A free-standing 1.27 nm thick (110) film of Al3Zr in I4/mmm (D023 structure, 9 atomic layers, both faces Al-terminated) was studied in PBEsol on rescaled r2SCAN geometries (remark: not checked against measurements), where its energy per atom relative to the bulk crystal at 0 K (excess atoms referenced to Al metal) equals 0.228 eV atom⁻¹ and its E_excess/A_nominal at 0 K (surplus atoms vs. metallic Al) equals 1.36 J m-2.
Within PBEsol on rescaled r2SCAN geometries, a free-standing 3.03 nm thick (111) film of OsAl in Pm-3m (35 atomic layers, both faces Al-terminated) (remark: not checked against measurements) is found to have an energy per atom relative to the bulk crystal at 0 K (excess atoms referenced to Al metal) of 0.126 eV atom⁻¹ and an E_excess/A_nominal at 0 K (surplus atoms vs. metallic Al) of 2.27 J m-2.
A free-standing 0.82 nm diameter [100] nanowire of PtAl2 in Fm-3m, No. 225 (18 atoms per repeat, as Al12Pt6) was studied in PBEsol on rescaled r2SCAN geometries (remark: not checked against measurements), where its excess energy with respect to bulk at 0 K equals 0.909 eV atom⁻¹ and its effective surface energy γ_eff at 0 K (excess energy per nominal area) equals 1.74 J m-2.
A free-standing 1.34 nm thick (0001) film of Re in P6_3/mmc, No. 194 (6 atomic layers) was studied in r2SCAN meta-GGA (remark: not checked against measurements), where its excess energy with respect to bulk at 0 K equals 0.375 eV atom⁻¹ and its effective surface energy γ_eff at 0 K (excess energy per nominal area) equals 2.73 J m-2.
Within r2SCAN meta-GGA, a free-standing 0.7 nm thick (001) film of Pt2Si in I4/mmm, No. 139 (5 atomic layers, both faces Si-terminated) (remark: not checked against measurements) is found to have an E − E_bulk per atom (0 K, μ of excess atoms set to that of diamond-cubic Si) of 0.327 eV atom⁻¹ and a surface energy per nominal area at 0 K (excess atoms referenced to diamond-cubic Si) of 1.18 J m-2.
A free-standing 2.93 nm thick (001) film of TaAs in I41md (20 atomic layers, unlike faces with the top one Ta-terminated) was studied in RPBE on rescaled r2SCAN geometries (remark: not checked against measurements), where its excess energy with respect to bulk at 0 K equals 0.144 eV atom⁻¹ and its effective surface energy γ_eff at 0 K (excess energy per nominal area) equals 1.91 J m-2.
A free-standing 0.47 nm diameter [010] nanowire of PdSi in Pnma, No. 62 (4 atoms per repeat, as Pd2Si2) was studied in r2SCAN meta-GGA (remark: not checked against measurements), where its excess energy with respect to bulk at 0 K equals 1.363 eV atom⁻¹ and its effective surface energy γ_eff at 0 K (excess energy per nominal area) equals 1.73 J m-2.
A free-standing 0.87 nm diameter [111] nanowire of OsSi in Pm-3m, No. 221 (24 atoms per repeat, as Os12Si12) was studied in RPBE on rescaled r2SCAN geometries (remark: not checked against measurements), where its excess energy with respect to bulk at 0 K equals 0.748 eV atom⁻¹ and its effective surface energy γ_eff at 0 K (excess energy per nominal area) equals 2.02 J m-2.
A free-standing 0.45 nm thick (001) film of Cu3Al in Pmmn, No. 59 (with the a axis shorter than b, 4 atomic layers, both faces Al/Cu-terminated and cut 0.77 Å above the next Cu layer) was studied in r2SCAN meta-GGA (remark: not checked against measurements), where its excess energy with respect to bulk at 0 K equals 0.501 eV atom⁻¹ and its effective surface energy γ_eff at 0 K (excess energy per nominal area) equals 1.49 J m-2.
A free-standing 0.48 nm diameter [100] nanowire of AuAl2 in Fm-3m, No. 225 (6 atoms per repeat, as Al4Au2) was studied in RPBE on rescaled r2SCAN geometries (remark: not checked against measurements), where its excess energy with respect to bulk at 0 K equals 1.062 eV atom⁻¹ and its effective surface energy γ_eff at 0 K (excess energy per nominal area) equals 1.10 J m-2.
A free-standing 1.73 nm thick (100) film of NbAs in I4_1md, No. 109 (10 atomic layers) was studied in RPBE on rescaled r2SCAN geometries (remark: not checked against measurements), where its excess energy with respect to bulk at 0 K equals 0.262 eV atom⁻¹ and its effective surface energy γ_eff at 0 K (excess energy per nominal area) equals 2.02 J m-2.
A free-standing 1.42 nm thick (001) film of Os2Al3 in I4/mmm, No. 139 (10 atomic layers, both faces Al-terminated and cut 1.26 Å above the next Os layer) was studied in RPBE on rescaled r2SCAN geometries (remark: not checked against measurements), where its excess energy with respect to bulk at 0 K equals 0.169 eV atom⁻¹ and its effective surface energy γ_eff at 0 K (excess energy per nominal area) equals 1.37 J m-2.
A free-standing 1.45 nm thick (010) film of TiSi in Pnma (8 atomic layers) was studied in RPBE on rescaled r2SCAN geometries (remark: not checked against measurements), where its excess energy with respect to bulk at 0 K equals 0.225 eV atom⁻¹ and its effective surface energy γ_eff at 0 K (excess energy per nominal area) equals 1.74 J m-2.
Within RPBE on rescaled r2SCAN geometries, a free-standing 1.58 nm thick (010) film of TiSi2 in Cmcm (11 atomic layers, both faces Si-terminated and cut 1.99 Å above the next Ti layer) (remark: not checked against measurements) is found to have an E − E_bulk per atom (0 K, μ of excess atoms set to that of diamond-cubic Si) of 0.179 eV atom⁻¹ and a surface energy per nominal area at 0 K (excess atoms referenced to diamond-cubic Si) of 1.56 J m-2.
A free-standing 0.93 nm diameter [110] nanowire of TiAl in P4/mmm, No. 123 (indices of the four-atom cell, 12 atoms per repeat, as Al6Ti6) was studied in r2SCAN meta-GGA (remark: not checked against measurements; magnetic here, unlike the bulk, perhaps spuriously), where its excess energy with respect to bulk at 0 K equals 0.899 eV atom⁻¹ and its effective surface energy γ_eff at 0 K (excess energy per nominal area) equals 2.09 J m-2.
Within RPBE on rescaled r2SCAN geometries, a free-standing 1.76 nm thick (0001) film of NbSi2 in P6222 (8 atomic layers) (remark: not checked against measurements) is found to have an excess energy with respect to bulk at 0 K of 0.222 eV atom⁻¹ and an effective surface energy γ_eff at 0 K (excess energy per nominal area) of 2.10 J m-2.
A free-standing 2.86 nm thick (001) film of Ru2Al3 in I4/mmm (20 atomic layers, both faces Al-terminated and cut 1.26 Å above the next Ru layer) was studied in r2SCAN meta-GGA (remark: not checked against measurements), where its excess energy with respect to bulk at 0 K equals 0.081 eV atom⁻¹ and its effective surface energy γ_eff at 0 K (excess energy per nominal area) equals 1.37 J m-2.
Within r2SCAN meta-GGA, a free-standing 0.65 nm diameter [0001] nanowire of TaSi2 in P6_222, No. 180 (15 atoms per repeat, as Ta5Si10) (remark: not checked against measurements; partly reconstructed from the ideal cut) is found to have an excess energy with respect to bulk at 0 K of 1.084 eV atom⁻¹ and an effective surface energy γ_eff at 0 K (excess energy per nominal area) of 1.95 J m-2.
Within PBEsol on rescaled r2SCAN geometries, a free-standing 1.03 nm thick (0001) film of Pd2Al3 in P-3m1, No. 164 (10 atomic layers, both faces Al-terminated and cut 1.02 Å above the next Pd layer) (remark: not checked against measurements) is found to have an excess energy with respect to bulk at 0 K of 0.305 eV atom⁻¹ and an effective surface energy γ_eff at 0 K (excess energy per nominal area) of 1.59 J m-2.
Within r2SCAN meta-GGA, a free-standing 2.27 nm thick (110) film of RuSi in Pm-3m, No. 221 (11 atomic layers) (remark: not checked against measurements) is found to have an excess energy with respect to bulk at 0 K of 0.113 eV atom⁻¹ and an effective surface energy γ_eff at 0 K (excess energy per nominal area) of 1.66 J m-2.
Within PBEsol on rescaled r2SCAN geometries, a free-standing 1.75 nm thick (001) film of Ni2Si in Pnma, No. 62 (30 atomic layers, both faces Ni-terminated and cut 0.64 Å above the next Si layer) (remark: not checked against measurements) is found to have an excess energy with respect to bulk at 0 K of 0.178 eV atom⁻¹ and an effective surface energy γ_eff at 0 K (excess energy per nominal area) of 2.35 J m-2.
A free-standing 1.11 nm thick (110) film of TaC in Fm-3m, No. 225 (7 atomic layers) was studied in r2SCAN meta-GGA (remark: not checked against measurements), where its excess energy with respect to bulk at 0 K equals 0.427 eV atom⁻¹ and its effective surface energy γ_eff at 0 K (excess energy per nominal area) equals 3.39 J m-2.